Calculated properties

Within r²SCAN+rVV10, In2TeSe5 (P-3m1) is found to have a volume of 26.5 Å³/atom.
zinc silicate phase III(210) was studied in r2SCAN, where its surface energy equals 0.82 J/m2.